{"compound": "F-covered AlN(0001) (3 F per 4 topmost Al)", "system": "surface Al atom (bonded to F and 3 N; 1.7 Å below the adsorbate-free surface's top heavy atom; one of 2 alike) beside intact adsorbed MoO2Cl2, surface coverage 1.00 nm⁻²", "method": "HSE06 ΔSCF on r2SCAN+rVV10 geometries", "remark": "its lab check passed, but had no case like this; the slab has an unscreened polarization field; the slab's own field lowers the top's lines by roughly 0.55 eV against the substrate's; its calibration, in a metal, may not carry over; a bond of the surface opens", "Al 2p3/2 binding energy (referenced to the vacuum level of the adsorbate-free surface, calibrated to one measured line) [eV]": 79.53}
{"compound": "TiN(111) with a mixed O/OH termination (O:OH = 2:1) filling all sites of the next N layer", "system": "Al atom (in C2H6Al; bonded to 2 C, and to 2 O of the surface) of the adsorbed product of the step O-H* + AlMe3 → O-AlMe2* + CH4, surface coverage 1.08 nm⁻²", "method": "PBEsol ΔSCF on r2SCAN+rVV10 geometries", "remark": "its lab check passed, but had no case like this; an idealized termination; its calibration, in a metal, may not carry over; the product may have lower forms", "E_B(Al 2p3/2) (E_F = 0, calibrated to one experimental line) [eV]": 73.51}
{"compound": "bare amorphous Al2O3", "system": "surface Al atom (bonded to 3 O, and to Cl of the adsorbate; 0.5 Å below the adsorbate-free surface's top heavy atom) beside intact adsorbed AlCl3, coverage 0.90 per nm²", "method": "PBEsol ΔSCF on r2SCAN+rVV10 geometries", "remark": "its lab check passed, but had no case like this; one small patch, and a learned potential made the glass; partly dissociated, with a bond stretched by over 18%; its calibration, in a metal, may not carry over; a bond of the surface opens", "Al 2p3/2 binding energy (referenced to the vacuum level of the adsorbate-free surface, calibrated to one measured line) [eV]": 80.52}
{"compound": "bare Al(111)", "system": "Al atom (in C4H10AlO; bonded to O and C, and to 2 Al of the surface) of the adsorbed product of the step AlMe2(OiPr) → AlMe(OiPr)* + Me*, coverage 0.91 per nm²", "method": "RPBE ΔSCF on r2SCAN+rVV10 geometries", "remark": "its lab check passed, but had no case like this; the product may have lower forms", "E_B(Al 2p3/2) (E_F = 0, calibrated to one experimental line) [eV]": 73.00, "XPS chemical shift of Al 2p3/2 from the substrate component [eV]": 0.35}
{"compound": "fluorinated m-HfO2(-111) at a coverage of 18.3 F atoms nm⁻²", "system": "Al atom (in CH3Al; bonded to C, and to 3 F of the surface) of reacted AlHMe2 (split into CH3Al (on F) and CH4 (with no bond to the surface)), surface coverage 0.76 nm⁻²", "method": "r2SCAN ΔSCF on r2SCAN+rVV10 geometries", "remark": "its lab check passed, but had no case like this; the surface is metastable, as it has a lower form; its calibration, in a metal, may not carry over; other products may be lower", "Al 2p3/2 binding energy (referenced to the vacuum level of the adsorbate-free surface, calibrated to one measured line) [eV]": 82.46}
{"compound": "Si0.5Ge0.5(100)-(2×1):H with one H per dimer atom", "system": "Al atom (in C6H18AlN3; bonded to 3 N, and to Ge of the surface) of reacted Al(NMe2)3 (inserted into a surface Ge-Si bond), surface coverage 0.82 nm⁻²", "method": "r2SCAN ΔSCF on r2SCAN+rVV10 geometries", "remark": "its lab check passed, but had no case like this; one random arrangement of the alloy; its calibration, in a metal, may not carry over; other products may be lower", "Al 2p3/2 binding energy (referenced to the vacuum level of the adsorbate-free surface, calibrated to one measured line) [eV]": 77.67}
{"compound": "hydroxylated wurtzite ZnO(0001) (5.6 bridging OH/nm²)", "system": "Al atom (bonded to 3 Cl, and to 2 O of the surface) of intact adsorbed AlCl3, surface coverage 0.92 nm⁻²", "method": "r2SCAN ΔSCF on r2SCAN+rVV10 geometries", "remark": "its lab check passed, but had no case like this; the slab has an unscreened polarization field; partly dissociated, with a bond stretched by over 18%; the slab's own field lowers the top's lines by roughly 0.2 eV against the substrate's; its calibration, in a metal, may not carry over; at best metastable, as a reacted form is lower; a bond of the surface opens", "Al 2p3/2 binding energy (referenced to the vacuum level of the adsorbate-free surface, calibrated to one measured line) [eV]": 77.89}
{"compound": "bare NiSi(010), in the setting Pnma, whose b is the shortest axis", "system": "Al atom (bonded to C and 2 Cl, and to Si of the surface) of intact adsorbed AlMeCl2, coverage 0.89 per nm²", "method": "r2SCAN ΔSCF on r2SCAN+rVV10 geometries", "remark": "its lab check passed, but had no case like this; the thin slab distorts; the surface is metastable, as it has a lower form; its calibration, in a metal, may not carry over; at best metastable, as a reacted form is lower", "E_B(Al 2p3/2) (E_F = 0, calibrated to one experimental line) [eV]": 73.53}